DFT results

Formula  System  Functional  Remark  Result
the reaction Rh(acac)3* → Rh(CH3C(O)CHC(CH2)O)(acac)2* + H* on Rh(211) precovered with 1.1 acac per nm²  1.78 nm² cell, acac: acetylacetonate  harmonic transition-state theory on r2SCAN+rVV10//rev-vdW-DF2  the same calculation in rev-vdW-DF2 missed its lab check on clean surfaces' barriers; the barrier may be too high, as the path starts above the reactants' lowest state; the slab's lower magnetic state isn't used; may be too fast, as any rise to the separated fragments isn't counted  log10 of the rate constant of the forward reaction in s⁻¹ at 200 °C 8.4; log10 of the rate constant of the forward reaction in s⁻¹ at 300 °C 8.9; log10 of the rate constant of the forward reaction in s⁻¹ at 400 °C 9.3
reaction Ir(MeCp)(cod)* + O* → Ir(MeCp)* + cyclo[CH(O)CH2CH2CHCHCH2CH2CH]* on Ir(111) precovered with 5.0 O per nm²  1.61 nm² cell, cod: 1,5-cyclooctadiene  harmonic transition-state theory on optB88-vdW//rev-vdW-DF2  the same calculation in rev-vdW-DF2 missed its lab check on clean surfaces' barriers; DFT didn't follow the whole path; may be too fast, as any rise to the separated fragments isn't counted  log10 of the forward rate coefficient in s⁻¹ per surface site at 200 °C, for unit coverages of the reactants -8.0; log10 of the forward rate coefficient in s⁻¹ per surface site at 300 °C, for unit coverages of the reactants -4.0; log10 of the forward rate coefficient in s⁻¹ per surface site at 400 °C, for unit coverages of the reactants -1.3
the reaction CH3CH2OH* → CH2CH2OH* + H* on Mo(110) precovered with 10.7 CO per nm²  1.12 nm² cell  harmonic transition-state theory on RPBE//rev-vdW-DF2  the barrier may be too high, as the path starts above the reactants' lowest state; the reactant is unbound in this method, so this means little  log10 of the rate constant of the forward reaction in s⁻¹ at 200 °C -5.9; log10 of the rate constant of the forward reaction in s⁻¹ at 300 °C -2.7; log10 of the rate constant of the forward reaction in s⁻¹ at 400 °C -0.5
reaction RuCp2* → Ru(Cp)* + (Cp)* on Ru(0001) precovered with 7.5 CO per nm²  1.59 nm² cell  harmonic transition-state theory on RPBE//rev-vdW-DF2  DFT didn't follow the whole path; may be too fast, as any rise to the separated fragments isn't counted; the reactant is unbound in this method, so this means little  log10 of the rate constant of the forward reaction in s⁻¹ at 200 °C 0.0; log10 of the rate constant of the forward reaction in s⁻¹ at 300 °C 2.2; log10 of the rate constant of the forward reaction in s⁻¹ at 400 °C 3.8
reaction cyclo[C(CH3)N(CH3)SiN(CH3)]* → SiN(C(CH3)(NCH3))(CH3)* on Ni/Si-terminated NiSi(010) (axes b < a < c)  -  harmonic transition-state theory on optB88-vdW//rev-vdW-DF2  the same calculation in rev-vdW-DF2 missed its lab check on barriers  log10 of the rate constant of the forward reaction in s⁻¹ at 200 °C 11.3; log10 of the rate constant of the forward reaction in s⁻¹ at 300 °C 11.5; log10 of the rate constant of the forward reaction in s⁻¹ at 400 °C 11.7; 300 °C reverse rate constant, log10(k/s⁻¹) 7.2
reaction H2* → 2 H* on Si-terminated PtSi(011) (axes b < a < c) precovered with 5.1 CH3 per nm²  1.58 nm² cell  harmonic transition-state theory on rev-vdW-DF2  this method missed its lab check on clean surfaces' barriers  log10 of the rate constant of the forward reaction in s⁻¹ at 200 °C 2.4; log10 of the rate constant of the forward reaction in s⁻¹ at 300 °C 3.6; log10 of the rate constant of the forward reaction in s⁻¹ at 400 °C 4.5; log10 of the reverse rate constant in s⁻¹ at 300 °C, per site at unit coverages 8.0; log10 of the reactive sticking coefficient at 300 °C, neglecting site blocking by the layer -8.1
elementary step NbBr$_{5}$* → NbBr$_{4}$* + Br* on the Si termination of NbSi$_{2}$(10-12) at 9.8 nm⁻² H precoverage  1.53 nm² cell  harmonic transition-state theory on rev-vdW-DF2  this method missed its lab check on clean surfaces' barriers; the surface itself rearranges; the layer rearranges into a higher form than its reference, and a lower one may exist; it may split as it lands; may be too fast, as any rise to the separated fragments isn't counted  log10 of the rate constant of the forward reaction in s⁻¹ at 200 °C 11.5; log10 of the rate constant of the forward reaction in s⁻¹ at 300 °C 11.7; log10 of the rate constant of the forward reaction in s⁻¹ at 400 °C 11.9
reaction Ti(N(CH3)2)3(Cp)* → Ti(CH3NCH2)(N(CH3)2)2(Cp)* + H* on Si-terminated C49-TiSi2(021) (axes a < c < b)  -  harmonic transition-state theory on r2SCAN+rVV10//rev-vdW-DF2  the same calculation in rev-vdW-DF2 missed its lab check on barriers  log10 of the rate constant of the forward reaction in s⁻¹ at 200 °C 6.3; log10 of the rate constant of the forward reaction in s⁻¹ at 300 °C 7.8; log10 of the rate constant of the forward reaction in s⁻¹ at 400 °C 8.8; log10 of the reverse rate constant in s⁻¹ at 300 °C, per site at unit coverages 3.8; log10 of the reactive sticking coefficient at 300 °C -1.5
reaction Co(acac)2* → Co(CH3C(O)CHC(CH2)O)(acac)* + H* on Si-terminated CoSi2(111) precovered with 8.1 H per nm²  1.49 nm² cell, acac: acetylacetonate  harmonic transition-state theory on RPBE//rev-vdW-DF2  the layer has a lower arrangement that the search missed; may be too fast, as any rise to the separated fragments isn't counted; the reactant is unbound in this method, so this means little  log10 of the rate constant of the forward reaction in s⁻¹ at 200 °C 9.8; log10 of the rate constant of the forward reaction in s⁻¹ at 300 °C 10.6; log10 of the rate constant of the forward reaction in s⁻¹ at 400 °C 11.1
reaction Cu(hfac)(cod)* → Cu(cyclo[CCH2CH2CHCHCH2CH2CH])(hfac)* + H* on Al-terminated θ-CuAl2(001) precovered with 15.9 Al per nm²  1.83 nm² cell, cod: 1,5-cyclooctadiene, hfac: hexafluoroacetylacetonate  harmonic transition-state theory on rev-vdW-DF2  this method missed its lab check on clean surfaces' barriers; the surface itself rearranges; may be too fast, as any rise to the separated fragments isn't counted  log10 of the rate constant of the forward reaction in s⁻¹ at 200 °C -2.6; log10 of the rate constant of the forward reaction in s⁻¹ at 300 °C 0.0; log10 of the rate constant of the forward reaction in s⁻¹ at 400 °C 1.9; log10 of the reactive sticking coefficient at 300 °C 0.0
reaction HI* → H* + I* on Al/Cu-terminated η2-CuAl(001) (axes b < c < a)  -  harmonic transition-state theory on r2SCAN+rVV10//rev-vdW-DF2  the same calculation in rev-vdW-DF2 missed its lab check on barriers; the saddle is mainly another motion than the bond's breaking  log10 of the rate constant of the forward reaction in s⁻¹ at 200 °C 11.9; log10 of the rate constant of the forward reaction in s⁻¹ at 300 °C 12.0; log10 of the rate constant of the forward reaction in s⁻¹ at 400 °C 12.1; log10 of the reverse rate constant in s⁻¹ at 300 °C, per site at unit coverages -2.8; log10 of the reactive sticking coefficient at 300 °C -0.1
reaction Hf(NH3)Cp2Cl2* → Hf(NH3)Cp2Cl* + Cl* on Hf/N-terminated HfN(100)  -  harmonic transition-state theory on RPBE//rev-vdW-DF2  no saddle, as the path falls straight to the products  log10 of the rate constant of the forward reaction in s⁻¹ at 200 °C 12.8; log10 of the rate constant of the forward reaction in s⁻¹ at 300 °C 12.9; log10 of the rate constant of the forward reaction in s⁻¹ at 400 °C 13.0; log10 of the reverse rate constant in s⁻¹ at 300 °C, per site at unit coverages 4.9